Computed values

PBEsol + Kubo-Greenwood gives amorphous-phase Ru48Si12N40 (melt-quenched, frozen ions) (remark: the same calculation in r2SCAN missed its lab check on glasses; some light atoms bonded to each other; quenched so fast that a real film may be bonded otherwise; not fully relaxed; a learned potential made the glass) a residual resistivity of 241 μΩ cm.
DD-RSH-CAM gives Er replacing B in zinc-blende boron phosphide (remark: not converged with the cell's size; 4f levels left out) a transition level above valence band (+1/0) of 0.30 eV and a transition level below conduction band (+1/0) of 1.65 eV.
transition-state theory on rev-vdW-DF2 with r2SCAN+rVV10's prefactor gives a single Co adatom on monolayer h-BN under 1.5% of biaxial tension (remark: the same calculation in r2SCAN+rVV10 missed its lab check on barriers; a closer site of lower spin may have been missed) a rate per path of hopping in the easiest direction (25 °C) of 2.6e+10 s⁻¹ and a rate per path of hopping in the easiest direction (100 °C) of 7e+10 s⁻¹.
DFT-r2SCAN gives potassium diffusion via vacancies in titanium disilicide in No. 63 (Si-site substitution plus Si vacancy, a < c < b cell convention, element-rich limits at the elemental phases or spontaneous vacancy onset, ignoring other compounds) (remark: this method missed its lab check; diffusion in real samples may be far faster) an activation energy of diffusion with equilibrium vacancies (Ti-rich) of 0.39 eV and an activation energy of diffusion with equilibrium vacancies (Si-rich) of 1.09 eV.
HSE06 + one-dimensional multiphonon theory gives an iridium dopant on a gallium site (IrGa) in zinc-blende gallium monophosphide in No. 216 (total spin moment of 3 μB in the -1 charge state and 2 μB in the -2 charge state) (remark: the spin is unsure; from an extrapolated curve; such values missed their lab check badly, and real capture can be far faster) a direct multiphonon capture cross-section at 300 K (electron capture at charge -1) of 4.1e-17 cm², a direct multiphonon capture cross-section at 150 K (electron capture at charge -1) of 4.8e-18 cm², a direct multiphonon capture cross-section at 450 K (electron capture at charge -1) of 1e-16 cm², a direct multiphonon capture coefficient at 300 K (electron capture at charge -1) of 7.7e-10 cm³/s and an activation energy of the capture cross-section near 300 K (electron capture at charge -1) of 0.07 eV.
DD-PBE0 gives amorphous indium gallium zinc oxide (In:Ga:Zn = 1:3:6 in atomic ratio) with interstitial hydrogen (154-atom supercell, sample 1, EF at the CBM, referenced to ½H2) (remark: a learned potential made the glass; the activation energy is too high, to judge by measurements) a lowest formation energy plus long-range migration barrier (charge +1) of 0.81 eV.
HISS predicts that a technetium dopant on a zirconium site (TcZr) in monoclinic zirconium(IV) oxide in No. 14 (total spin moment of 2 μB in the +1 charge state and 3 μB in the 0 charge state) (remark: such values missed their lab check) has an emission width at 0 K (electron capture at charge +1) of 0.63 eV.
r2SCAN molecular dynamics predicts that one impact of a neutral 50 eV Ar atom on α-quartz SiO2(0001) with 9.7 geminal silanols per nm², after 6.3 exchanges per nm² of OH for Cl (incident along the normal, aimed at a point 0.1 Å from the highest Si atom, on a line that passes 1.97 Å from Cl 2.7 Å above the top and 1.32 Å from H 1.7 Å above the top, slab at 0 K, depths below the host's highest atom, negative above it) (remark: the total energy wasn't well conserved; one trajectory, not a mean) has a kinetic energy of the slab (at 0.8 fs) of 0.00 eV, a kinetic energy of the slab (at 5 fs) of 0.00 eV, a kinetic energy of the slab (at 9.2 fs) of 0.00 eV, a kinetic energy of the slab (at 13.4 fs) of 0.06 eV, a kinetic energy of the slab (at 17.7 fs) of 0.44 eV and a kinetic energy of the slab (at 22.1 fs) of 1.51 eV.
DFT-r2SCAN gives an In atom (bonded to 6 O; to 5 O without the defect; 3.61 Å from the defect) at an O vacancy holding one H (charge -1; as H on metal; the missing O was bonded to 3 Ga; nearest metals Ga at 1.6 Å, Ga at 1.8 Å, Ga at 2.5 Å, Ga at 3.4 Å and Ga at 3.6 Å) in a-InGaO (In:Ga = 1:5) (remark: not checked against measurements; a learned potential made the glass; metals trap two of the electrons, and in HSE06 such forms are almost never as stable as charge +1; without the cell's charged background, about 0.2 eV higher per unit of positive charge; with the core hole its sign may differ) an initial-state In 1s binding-energy shift (relative to its element's mean in the defect-free film) of -0.17 eV and an initial-state In 1s binding-energy shift (relative to the same atom without the defect) of -0.36 eV.
DFT-HSE06 predicts that a pair made of a phosphorus dopant on a silicon site and a phosphorus dopant on a silicon site (PSi–PSi) in hafnon (hafnium(IV) silicate) (charge +1, spin 1/2, about C1 symmetry, nucleus: O with 1 P at 1.61 Å and 2 Hf at 2.23 to 2.28 Å, 1.61 Å from the atom with the most spin) (remark: this charge is never the stable one) has an isotropic ¹⁷O hyperfine coupling a of -16.5 MHz, an axial ¹⁷O hyperfine coupling b (A∥ = a + 2b) of -3.94 MHz, a quadrupole coupling eQVzz/h of ¹⁷O of -5.93 MHz, a field-gradient asymmetry η of 0.40, a net spin on the atom (in its Voronoi cell) of 0.023 electrons and a net s spin on the atom (in its PAW sphere) of 0.002 electrons.
DFT-r2SCAN predicts that a Ga atom (bonded to 5 O at 1.87 to 2.02 Å) in Ga2O3 in the amorphous state (melt-quench model no. 7, without defects) (remark: such values missed their lab check; a learned potential made the glass) has a quadrupole coupling C_Q of ⁷¹Ga of -11.3 MHz and a field-gradient asymmetry η of 0.45.
DFT-r2SCAN gives S on Si's site with added H near the interface of SiO2 on Si(001) (model 3) (3.7 Å into the Si from interface 1) (remark: one site in one model; one charge is only metastable; the same calculation in HSE06 missed its lab check) a transition level above valence band of Si (+1/0) of 0.86 eV and a transition level above valence band of Si (0/-1) of 0.99 eV.